Calculated properties

r2SCAN meta-GGA run on BaPt2GeSb (No. 11) finished: hyperbolic window width = 0.00 eV, average interband ε₂ between 800 and 2500 nm = 31
r2SCAN meta-GGA run on LaMg2PtGe (No. 107) finished: hyperbolic window width = 0.00 eV, average interband ε₂ between 800 and 2500 nm = 17
r2SCAN meta-GGA run on Hf2PdZn6 (P-3m1) finished: hyperbolic window width = 0.00 eV, average interband ε₂ between 800 and 2500 nm = 54
r2SCAN meta-GGA run on Ca2ZnGa6 (No. 12) finished: hyperbolic window width = 0.00 eV, average interband ε₂ between 800 and 2500 nm = 52